Task: estimate the r²SCAN result for the (102) facet of Ge4Ti3Zr2 [P21/c].
Answer: electron work function 4.0 eV

Task: estimate the r2SCAN+rVV10 result for Ba3Zn3(TeO6)(PO4)2 [P321].
Answer: K0 90 GPa

Task: estimate the r2SCAN+U result for LaCrO3 [R-3c].
Answer: total magnetic moment per atom 0.0 μB/atom

Task: estimate the r²SCAN result for 2H-BaNiO3 [P63/mmc].
Answer: self-trapped hole (STH) level above Ev 0.76 eV, STH binding energy 0.25 eV and O-site self-trapped hole (STH) level above the valence band edge 0.00 eV

Task: estimate the r²SCAN result for AsCoHLa [P4/nmm].
Answer: largest atomic magnetic moment 1.23 μB, magnetisation μ0M 0.00 T, absolute DOS spin polarization at EF 0.00 % and energy change from FM to the most stable non-FM ordering -7 meV per magnetic atom

Task: estimate the r2SCAN+U (on a learned potential's structures, which DFT didn't relax again where its forces were small, with any size correction from that potential's own relaxations) result for calcite-type BFeO3 [R-3c].
Answer: interstitial H migration barrier along the lowest-energy path 0.748 eV

Q: What does r²SCAN give for NbO5W [P-1] (nonmagnetic calculation)?
A: The theoretical band gap Eg is 0.0 eV.

Task: estimate the r²SCAN result for ordered KMg0.5Zn0.5F3 [Fm-3m].
Answer: K0 81 GPa

Task: estimate the r2SCAN+rVV10 result for a neutral O vacancy defect (VO) in B2Ga2O7Sr [R-3c] (O-rich chemical potentials).
Answer: formation energy E_f 3.2 eV

Q: What does r2SCAN+U give for the (010) facet of La2Mo2O7 [Pnnm]?
A: The E_ads(H) on an anion is -0.47 eV.

Task: estimate the r2SCAN, against HSE06's band edges result for F in an interstitial position (F_i) in AlCuSe4Zn2 [I-42m].
Answer: acceptor transition level relative to the valence band maximum 0.68 eV and depth of the defect's deepest level from the nearer band edge 0.68 eV

Task: estimate the r²SCAN result for Ge2NbTi2 [P4/mbm].
Answer: mass density 6.87 g/cm^3, energy relative to competing phases 19 meV atom⁻¹, cohesive energy of the solid 5.39 eV per atom and DOS at EF 0.47 per eV per atom

Q: What does HSE give for BaN2Ti [P4/nmm]?
A: The theoretical band gap Eg is 1.7 eV.

Q: What does r²SCAN give for CaC2-type C2La?
A: The modulus of elasticity in shear is 39 GPa and the modulus of elasticity in tension is 103 GPa.

Task: estimate the r²SCAN result for FeGe3Tc4 [P-31m].
Answer: formation energy E_f of the most favorable swap defect between two different elements 0.01 eV

Task: estimate the revTPSS result for Mg2Pd5Pt4 [P-1].
Answer: mass density 13.75 g/cm^3 and DOS at EF 1.03 per eV per atom